DFT results

* intermetallic MgAl7 in P-6m2: GGA-PBEsol average DOS within approximately ±0.4 eV of the Fermi level 0.381 states/eV per atom, highest Γ-point phonon frequency of the simulation cell 322.0 cm-1
* beta-Li3Sb: PBE0@PBE theoretical E_gap 1.82 eV; vs experimental value: band gap 1.25 eV (β)
* intermetallic Li3Au in Fm-3m: r2SCAN meta-GGA average DOS within approximately ±0.2 eV of the Fermi level 0.302 states/eV per atom, mean Fermi velocity ⟨vF⟩ 7.820 10⁵ m/s, ħω_p (directional average) 6.057 eV
* intermetallic Ru2CuAl in Pmm2: GGA-PBEsol average volume per atom 13.1 Å³ per atom
* VTiSi4 in F222: optB88-vdW ΔHf -0.38 eV per atom
* hafnium nickel silicide HfNi2Si2 in I4/mmm: WC average DOS within approximately ±0.2 eV of the Fermi level 0.525 states/eV per atom
* titanium tantalum niobium carbide TiTa2NbC4 in I-4m2: GGA-PBE average DOS within approximately ±0.2 eV of the Fermi level 0.319 states/eV per atom
* zincblende ZnSe in F-43m, under biaxial strain of +2% in the (111) plane: RPBE theoretical E_gap 0.99 eV; vs experimental value: unstrained ZnSe (zincblende, F-43m): band gap 2.7 eV (298 K)
* B2PN in Cm: PET-OMAD-S (machine-learned potential) polycrystalline P-wave velocity 12.00 km/s, shear sound speed (polycrystalline) 7.470 km/s, Debye temperature ΘD from the average sound velocity 1194 K
* hcp Tc in P63/mmc: WC average DOS within approximately ±0.2 eV of the Fermi level 0.970 states/eV per atom, mean Fermi velocity ⟨vF⟩ 5.197 10⁵ m/s
* Li2CN2 in I4/mmm: HSE06@PBE theoretical minimum direct energy gap 4.830 eV
* tantalum antimonide TaSb2 in I4/mcm: r2SCAN meta-GGA average DOS within approximately ±0.2 eV of the Fermi level 0.557 states/eV per atom
* AlB2-type ZrB2, at p = 7.5 GPa: PET-OMAD-S (machine-learned potential) (remark: without LO-TO splitting) highest optical phonon frequency at Γ 775 cm-1
* alpha-Zr in P63/mmc: GGA-PBEsol intrinsic resistivity at 300 K 50.0 μΩ·cm; vs experimental value: resistivity 41.7 μΩ cm (hexagonal)
* BaCu2Se2 in I4/mmm, -0.5% biaxial strain in the (001) plane: r2SCAN meta-GGA (remark: doubtful) reciprocal of the direction-averaged inverse hole effective mass 0.364 m₀
* BaAgTeF in P4/nmm: WC theoretical minimum direct energy gap 1.558 eV